DFT results

diffusion of the Ni vacancy in bulk Pnma NiSi
functional: DFT-r2SCAN
remark: this method missed its lab check
migration energy (E_m): 2.12 eV